{"formula": "missing O atom near the interface of a HfSiO4 film on Si(001)", "case": "in a-HfSiO4 at a distance of 5.6 Å from interface 1, where the upper Si(001) surface meets HfSiO4, position coordinated to 1 Hf and 1 Si", "xc": "HSE06", "remark": "one site in one model; one charge is only metastable; not converged with the cell's size; a lower structure may be missing; this method missed its lab check", "transition level above valence band of Si (+2/0) [eV]": -0.14, "transition level below conduction band of Si (+2/0) [eV]": 1.26, "transition level above valence band of amorphous HfSiO4 (+2/0) [eV]": 2.77, "transition level below conduction band of amorphous HfSiO4 (+2/0) [eV]": 3.13}
{"formula": "normal Si-Si bond with added nitrogen near the Si(001)/SiO2 interface in model 2", "case": "1.9 angstroms inside the silicon from interface 1", "xc": "HSE06", "remark": "one site in one model; its rebonding leaves an atom further out short of a bond; this method missed its lab check", "transition level above valence band of Si (0/-1) [eV]": 1.09}